[RPBE ΔSCF on r2SCAN+rVV10 geometries] bare Mo(110) slab, S atom (bonded to H and C, and to 2 Mo of the surface) of intact adsorbed MeSH, 0.89 nm⁻² coverage (remark: its lab check passed, but had no case like this; at best metastable, as a reacted form is lower): core-level S 2p3/2 binding energy (from the Fermi level, calibrated to one measured line) = 164.10 eV
[ωB97M(2) with measured sublimation enthalpies] reaction Ru(PhEt)(chd)(g) + 16 O3(g) → Ru(s) + C6H6(g) + 8 CO2(g) + 6 H2(g) + 16 O2(g), PhEt: ethylbenzene, chd: 1,3-cyclohexadiene (remark: the same calculation in ωB97M-V missed its lab check): reaction enthalpy at 298 K = -62.36 eV
[r2SCAN+rVV10] wurtzite AlN alloyed with Ga and Lu at 16.7% and 16.7% of the cation sites, respectively, σ = 0, single SQS configuration, Al32Ga8Lu8N48 (remark: this method missed its lab check): electromechanical coupling kt² = 9.2 %
[DD-RSH-CAM] ordered Hf0.5Zr0.5O2 (space group P-1), sodium at the zirconium position, chemically ordered alloy: distance from the Na atom to its nearest neighbour, O (charge -3) = 2.19 Å, displacement of the Na atom from the lattice site (charge -3) = 0.07 Å
[PBE0-D3(BJ)/SMD//B3LYP-D4 with no outer waters] the aqueous equilibrium [Pt(NH3)3(H2O)]²⁺ + NH3 ⇌ [Pt(NH3)4]²⁺ + H2O (remark: the same calculation in ωB97M-V/SMD missed its lab check; the method's mean absolute error on like measurements is 8.8 log units): log10 of the binding constant at 25 °C = 12.9
[ωB97M-V//ωB97X-D3(BJ)] the gas-phase dissociation ZrHCl → ZrCl + H (remark: not checked against measurements; a ground state's spin is unsure): bond dissociation energy at 0 K = 3.13 eV
[B2GP-PLYP-D3(BJ)//ωB97X-D3(BJ)] the gas-phase ion-pair formation e⁻ + SnMe(NH2)2 → SnMe(NH2)⁺ + NH2⁻ + e⁻ (remark: not checked against measurements): thermochemical threshold energy at 0 K = 8.89 eV
[HSE06-D3(BJ)//r2SCAN+rVV10 with a ωB97M-V cluster correction] α-quartz SiO2(10-10) with 7.6 vicinal silanols per nm², etch step (*O)3Si(OH) + HF(g) + NH3(g) → (*O)2SiF(OH) + *OH + NH3(g) (HF breaking the Si-O back bond, with NH3 as the proton's relay), 1.31 nm² cell (remark: r2SCAN+rVV10 missed its lab check on barriers; a better way to the gas may need less): overall barrier (largest rise from any state to a later one, desorption included) = 1.68 eV
[rev-vdW-DF2] reaction HMe-amd* → Me-amd* + H* on Al/Ir-terminated IrAl(110), HMe-amd: N,N'-dimethylacetamidine, Me-amd: N,N'-dimethylacetamidinate: N-H distance in the transition state (breaking bond) = 1.28 Å, magnitude of the transition state's imaginary frequency (rigid slab) = 1019 cm-1, net Bader charge on the adsorbate in the transition state = -0.25 e, zero-point correction to the forward barrier = -0.17 eV
[HSE06] wurtzite GaN (space group P6_3mc), complex of the nitrogen vacancy and iron at the gallium position, charge +1, spin 5/2, about Cs symmetry, nucleus: Ga with 4 N at 1.94 to 1.95 Å, 3.2 Å from the atom with the most spin (remark: the isotropic part lacks core polarization): principal ⁶⁹Ga hyperfine value (smallest in size) = 10.9 MHz, principal ⁶⁹Ga hyperfine value (middle in size) = 11.6 MHz, principal ⁶⁹Ga hyperfine value (largest in size) = 15.0 MHz
[optB88-vdW//rev-vdW-DF2] surface reaction NH3(ads) + I(ads) → NH2(ads) + HI(ads) on Al/Rh-terminated RhAl(110) (remark: not checked against measurements): reaction energy (each species adsorbed separately) = 1.66 eV
[HSE06] CuAu-ordered GaAlAs2 (space group P-4m2), interstitial Mo, an ordered alloy (remark: a lower state may be missing; less sure for a partly filled d or f shell; this method missed its lab check): transition level above valence band (+2/+1) = 0.39 eV, transition level below conduction band (+2/+1) = 1.46 eV, transition level above valence band (+1/0) = 0.91 eV, transition level below conduction band (+1/0) = 0.94 eV